| crystal | space group | system | method | remark | electron affinity (EA) [eV] |
|---|---|---|---|---|---|
| tetragonal B<sub>4</sub>CO<sub>4</sub>(110) surface | I-4 | 12.1 Å thick film | r²SCAN+D4 | - | 2.46 |
| Al2PAs | Pmn21 | (100) surface, 9.8 Å film | DFT (PBEsol) | - | 4.00 |
| Bi2OSF2 | Pmc21 | (110) surface, 10.3 Å film | DFT-LDA | - | 4.63 |
| monoclinic Hf<sub>2</sub>Ti<sub>2</sub>SnS<sub>10</sub> | C2/m | isolated sheet, 2 layers thick | SOGGA | - | 5.66 |
| rhombohedral CsIBr<sub>2</sub>(10-10) surface | R-3m | 3.7 Å thick film | DFT-LDA | doubtful: a label or description may not fit the structure that was computed | 4.02 |
| orthorhombic RbNa<sub>2</sub>AuO<sub>2</sub>(010) surface | Pnnm | 10.1 Å thick film | r2SCAN meta-GGA | - | 0.78 |
| RbMnVCl6 | P312 | (11-20) surface, 12.6 Å film | HSE06 hybrid DFT | - | 4.94 |
| Ag2Sn3Se8 | C2/m | (110) surface, 13.0 Å film | DFT-LDA | - | 4.98 |